Computed values

compound & symmetry & system & theory & remark & result \\
\hline
In2Ga3As3Sb2 & Cm & (010) surface, 8.5 Å film & vdW-DF2 & doubtful: it includes the strain energy of another functional's geometry & surface energy 0.38 J/m² \\
MgRuO4 & P21/c & (001) surface, 7.5 Å film & MS0 & - & theoretical band gap 0.00 eV \\
Pd3 Sn4 (10-11) surface & R-3m & 7.3-Å-thick slab & r²SCAN & - & work function 4.38 eV \\
Cd1 Cl6 Ir1 Rb1 & P312 & - & r2SCAN+D3(BJ) & - & theoretical widest gap near the Fermi level 2.622 eV; theoretical gap between filled and empty levels 2.622 eV \\
Ga1 La1 Mg1 Pd2 & I-4m2 & neutral gallium antisite on the lanthanum site, 25-atom supercell & r2SCAN+SOC & - & density of states within about 0.4 eV of the Fermi level 0.476 states/eV per atom \\
Ca3 Pd2 Sn3 (010) surface & C2/m & 6.9-Å-thick slab & PBEsol & - & mean distance to the nearest neighbour 2.820 Å; distance between the film's outermost nuclei 4.824 Å; shortest distance between two atoms 2.615 Å \\
La3RhAg2In3 & P31m & neutral In-on-Ag antisite, 27-atom cell & PBEsol & - & density of states within about 0.4 eV of the Fermi level 0.832 states/eV per atom \\
Cu2 In3 Mg3 Rh1 (10-10) surface & P-62m & 19.7-Å-thick slab & SOGGA & doubtful: it includes the strain energy of another functional's geometry & surface energy 1.01 J/m² \\
Rh2 Sn1 (110) surface & Pnma & 5.0-Å-thick slab & HSE12 & - & theoretical band gap 0.00 eV \\
WPt2 & Immm & (010) surface, 5.9 Å film & r²SCAN & - & mean distance to the nearest neighbour 2.721 Å; distance between the film's outermost nuclei 3.861 Å; shortest distance between two atoms 2.679 Å \\
In3Ga3PSb5 & Pm & Si substituting for Sb (site 3 of 5), 10% Si & optB88-vdW & - & theoretical gap between filled and empty levels 0.000 eV \\
ordered Zr0.2Ti0.8S2 & P-3m1 & phosphorus-on-sulfur substitution (site 3 of 5), 1 out of 30 & HSE06+D3(BJ) & - & theoretical gap between filled and empty levels 0.000 eV; theoretical widest gap near the Fermi level 0.323 eV \\
Au2 F8 Sn1 & P-1 & 2D form, 1L & r2SCAN+D3(BJ) & - & mean distance to the nearest neighbour 1.937 Å; height between the outermost atoms 3.113 Å; lattice constant a 4.885 Å; lattice constant b 7.710 Å \\
ordered CdSe0.4S0.2Te0.4 & Imm2 & - & r²SCAN & - & mean electron effective mass 0.09 electron masses \\
SrAg2Te2 & P-3m1 & (11-20) surface, 6.9 Å film & HISS & - & theoretical band gap 2.24 eV \\
As5 Co3 La3 Ni3 P1 & Cmme & small pair separation & LDA & - & density of states within about 0.4 eV of the Fermi level 0.614 states/eV per atom \\